## amorphous SiO2 with 4.1 F per nm², etch step (*O)2SiF2 + HF(g) + HF(g) → (*O)SiF3 + *OH + HF(g) (HF breaking the Si-O back bond, with a second HF as the proton's relay; once the site has reacted with 1 HF), at the Si that starts bonded to F at 1.56, F at 1.57, O at 1.60 and O at 1.60 Å, whose 1.60 Å bond breaks, 1.45 nm² cell
HSE06-D3(BJ)//r2SCAN+rVV10 results
remark: r2SCAN+rVV10 missed its lab check on barriers; a higher saddle may lie on the way; one patch of a glass that a learned potential made; one site of one small amorphous model; the surface is metastable, as it has a lower form
reaction barrier measured from the adsorbed initial state: 0.95 eV
transition state energy E_TS referenced to the free reactants: 0.21 eV
energy barrier for the back reaction from the adsorbed product complex: 1.17 eV

## (111) surface of germanium with one F atop every top-layer Ge atom, etch step (*Ge)3GeF + HCl(g) → (*Ge)2GeClF + *GeH (HCl breaking the Ge-Ge back bond), 1.25 nm² surface cell
rev-vdW-DF2//r2SCAN+rVV10 results
remark: r2SCAN+rVV10 missed its lab check on barriers
reaction barrier with respect to the adsorbed reactant: 1.44 eV
apparent activation barrier relative to the separated reactants: 1.32 eV
reverse activation barrier, E_a,rev: 0.98 eV
maximum energy climb along the reaction path, from any state to a later one: 1.44 eV